crystal & symmetry & method & remark & formation energy [eV atom⁻¹] \\
\hline
Hg$_{3}$SnSe$_{3}$Te & Amm2, No. 38 & r²SCAN+rVV10 & doubtful: it includes the strain energy of another functional's geometry & -0.20 \\
NbSi & Cmmm & MACE-MPA-0 (machine-learned potential) & - & -0.32 \\
Rh$_{2}$CoAs & I4/mmm, No. 139 & r2SCAN & - & -0.17 \\
Ti$_{2}$TaAl & P4/mmm, No. 123 & PET-OMat-S (machine-learned potential) & - & -0.22 \\